Calculated properties

Task: estimate the r2SCAN+rVV10 result for a slab model of the orthorhombic Pca21 ZrO₂ (100) surface (free-standing, 6 cation layers) (polar axis c, with 1 HCl taken up on each face per 26 Å² cell) (remark: not checked against measurements; sensitive to the arrangement of H).
Answer: magnitude of the difference between its faces' vacuum levels 0.00 eV and change in ionisation energy from the bare film (from the bulk band edge, mean of both faces) 0.66 eV